Q: What does r²SCAN+rVV10 give for Ba2Sb3 (10-1) (P21/c) (Sb-terminated, with 4 Sb beneath, from the bulk band edges)?
A: The ionisation energy is 3.7 eV.

Task: estimate the hybrid DFT (HSE06) result for the (100) surface of Be2PN3 (Cmc21) (ending in Be over N, from the bulk band edges).
Answer: ionisation energy 7.3 eV

Task: estimate the hybrid DFT (HSE06) result for Na3As-type sodium phosphide (0001) (Na-terminated, with NaP beneath, from the bulk band edges).
Answer: ionisation energy 2.9 eV

Q: What does DFT (r2SCAN) give for the (001) surface of wolframite-type ScNbO4 (P2/c) (ending in O over O and ScNb, from the bulk band edges)?
A: The ionisation energy is 7.4 eV.

Q: What does DFT (r2SCAN) give for chalcopyrite BeSnAs2 (110) (As-terminated, with BeSn beneath, from the bulk band edges)?
A: The ionisation energy is 5.1 eV.

Task: estimate the hybrid DFT (HSE06) result for the (10-11) surface of potassium arsenide (K3As) (P63/mmc) (K-terminated, with 2 K beneath, from the bulk band edges).
Answer: ionisation energy 2.2 eV

Task: estimate the DFT (r2SCAN) result for TlEuMo2O8 (201) (P4/nnc) (terminated by O (out of Mo2O2), with Tl (out of TlEu), O, a half layer of Mo2O2, O, O, Eu (out of TlEu), O, O, O, Mo2O (out of Mo2O2) and O beneath, from the bulk band edges).
Answer: ionisation energy 7.4 eV

Task: estimate the r²SCAN+U result for TaMo2O6 (100) (P42nm) (terminated by 3 O, with TaMo2 beneath, from the bulk band edges).
Answer: ionisation energy 6.2 eV

Task: estimate the DFT (r2SCAN) result for the (001) surface of Sr2ZnO3 (Pnma) (ending in Zn over O, from the bulk band edges).
Answer: ionisation energy 5.1 eV

Task: estimate the DFT (r2SCAN) result for pseudocubic Si3P4 (110) (P-43m) (terminated by a half layer of SiP2, with P beneath, from the bulk band edges).
Answer: ionisation energy 5.6 eV

Task: estimate the hybrid DFT (HSE06) result for the (010) surface of ScVO2(SeO3)2 (P21/c) (ending in O over Sc, from the bulk band edges).
Answer: ionisation energy 7.6 eV

Q: What does hybrid DFT (HSE06) give for Ga7BN8 (021) (Cm) (N-terminated, with Ga4N3 beneath, from the bulk band edges)?
A: The ionisation energy is 5.6 eV.